At the PBEsol+DMFT level, a Li substitutional on Ni (Li_Ni) in tetragonal NiPtW₆ [P4/mmm, #123] (1 in 4) shows a maximum dynamically screened moment of a d shell in the paramagnetic state of 0.083 Bohr magnetons and a maximum instantaneous local moment of a d shell of 1.072 Bohr magnetons.
According to PBEsol+DMFT, hexagonal FeGe₂In₃Sc₃ [P6̄2m, #189] has a maximum dynamically screened moment of a d shell in the paramagnetic state of 0.555 Bohr magnetons, a maximum instantaneous local moment of a d shell of 1.816 Bohr magnetons and a quasiparticle mass enhancement factor m*/mb of 1.230.
At the PBEsol+DMFT level, the (100) surface of CoPtNi2 [I-4m2] (7.2 Å film) shows a maximum dynamically screened moment of a d shell in the paramagnetic state of 1.776 Bohr magnetons, a maximum instantaneous local moment of a d shell of 1.949 Bohr magnetons and a quasiparticle mass enhancement factor m*/mb of 3.799.
At the PBEsol+DMFT level, a thin (001)-oriented layer of MgO₄Ru (about 8 Å thick ({101} on the underlying tetragonal axes), with Se for the outermost O) shows a maximum dynamically screened moment of a d shell in the paramagnetic state of 1.444 Bohr magnetons and a maximum instantaneous local moment of a d shell of 2.099 Bohr magnetons.